Simulation summary

We ran DD-PBE0 on HSE06 geometries on interstitial Cu complexed with an Y-on-Hf substitution in monoclinic hafnium oxide (charge +1, spin 1/2, about C1 symmetry, nucleus: Y with 7 O at 2.16 to 2.34 Å, part of the defect, 3.0 Å from the atom with the most spin) (remark: hardly checked against measurements for such a metal; the isotropic part lacks core polarization) and found that its A_iso(⁸⁹Y) is 1.09 MHz and its A_dip(⁸⁹Y) (A∥ = A_iso + 2A_dip) is 0.05 MHz.